First-principles data

When Y$_{3}$NiAl$_{3}$Ge$_{2}$ in P$\bar{6}$2m is calculated with r2SCAN, the formation energy of the most stable exchange antisite pair is 1.21 eV.

When LaCoGe in P4/nmm is calculated with r2SCAN, the formation energy of the most stable exchange antisite pair is 2.29 eV.

When Hf2Ni in I4/mcm is calculated with r2SCAN, the formation energy of the most stable exchange antisite pair is 2.10 eV.

When Sc$_{4}$SnTe$_{4}$ in C2/m (elements: metals) is calculated with r2SCAN+rVV10, the formation energy of the most stable exchange antisite pair is 0.75 eV.

When Y$_{7}$In$_{3}$N$_{2}$ in Cmmm is calculated with r2SCAN, the formation energy of the most stable exchange antisite pair is 2.40 eV.

We ran r2SCAN on NiZnBi in F$\bar{4}$3m (remark: another defect is cheaper) and found that its formation energy of the most stable exchange antisite pair is 1.08 eV.

We ran r2SCAN on LaCoN$_{3}$ in C2/m and found that its formation energy of the most stable exchange antisite pair is 2.54 eV.

We ran r2SCAN on GaAl$_{2}$N$_{3}$ in Cm and found that its formation energy of the most stable exchange antisite pair is -0.05 eV.